{"formula": "anatase TiO2 with 2 Al for Ti and 2 F for O in 8 formula units", "case": "lowest arrangement found, stress-free, space group P2221, the ideal anatase cell's axes a ≤ b", "xc": "r2SCAN+rVV10", "remark": "this method missed its lab check", "frequency of the a-polarised soft phonon [cm⁻¹]": 245, "frequency of the b-polarised soft phonon [cm⁻¹]": 245, "wavenumber of the soft transverse optical phonon polarised along c [cm⁻¹]": 299, "proportion of the ionic dielectric response along a arising from the soft phonon": 0.14, "soft-mode fraction of the ionic dielectric constant along b": 0.14, "fraction of the c-axis ionic permittivity due to the soft mode": 0.26}
{"formula": "TiO2 in its rutile form", "case": "(110) film at +0.5% biaxial strain, space group Imma, the ideal rutile cell's axes a ≤ b", "xc": "r2SCAN+rVV10", "remark": "this method missed its lab check; its symmetry isn't settled; r2SCAN+rVV10 missed a lab check of how strain shifts anatase's soft mode; undoped rutile TiO2 comes out much too soft", "frequency of the a-polarised soft phonon [cm⁻¹]": 86, "frequency of the b-polarised soft phonon [cm⁻¹]": 86, "wavenumber of the soft transverse optical phonon polarised along c [cm⁻¹]": 72, "proportion of the ionic dielectric response along a arising from the soft phonon": 0.20, "soft-mode fraction of the ionic dielectric constant along b": 0.20, "fraction of the c-axis ionic permittivity due to the soft mode": 0.33}
{"formula": "perovskite SrTiO3 with 1 Ti vacancy and 2 O vacancies in 4 formula units", "case": "lowest arrangement found, stress-free, space group P1, pseudocubic axes a ≤ b ≤ c", "xc": "r2SCAN+rVV10", "remark": "this method missed its lab check; functionals disagree on whether it's polar; the cell is polar, so this may be a frozen ferroelectric's response; omits the quantum motion that keeps real SrTiO3 non-polar", "frequency of the a-polarised soft phonon [cm⁻¹]": 159, "frequency of the b-polarised soft phonon [cm⁻¹]": 174, "wavenumber of the soft transverse optical phonon polarised along c [cm⁻¹]": 69, "proportion of the ionic dielectric response along a arising from the soft phonon": 0.11, "soft-mode fraction of the ionic dielectric constant along b": 0.16, "fraction of the c-axis ionic permittivity due to the soft mode": 0.16}
{"formula": "(La, Li) co-doped rutile TiO2 (1 Ti-site La and 1 interstitial Li in 8 f.u.)", "case": "lowest-energy config. found, stress = 0, SG P1, ideal rutile axes, a ≤ b", "xc": "PBEsol", "remark": "the same calculation in r2SCAN+rVV10 missed its lab check; the rutile cell is partly reconstructed; the cell is polar, so this may be a frozen ferroelectric's response; undoped rutile TiO2 comes out much too soft", "frequency of the a-polarised soft phonon [cm⁻¹]": 218, "frequency of the b-polarised soft phonon [cm⁻¹]": 241, "wavenumber of the soft transverse optical phonon polarised along c [cm⁻¹]": 115, "proportion of the ionic dielectric response along a arising from the soft phonon": 0.14, "soft-mode fraction of the ionic dielectric constant along b": 0.12, "fraction of the c-axis ionic permittivity due to the soft mode": 0.20}